Computed values

| crystal | case | method | remark | mean partial charge from Bader analysis on the silicon attached to it before momentum transfer [e] |
|---|---|---|---|---|
| pristine Si(100) in the p(2×2) buckled-dimer reconstruction after an uptake of 0.8 HBr nm⁻² | recoil ejection of H from the surface, H coordinated to 1 Si of the surface, topmost atom 0.63 Å higher, H kicked straight out along the normal, lateral cell area 1.18 nm², 0 K | r2SCAN | Bader's method divides the host's own bonds unreliably | 0.76 |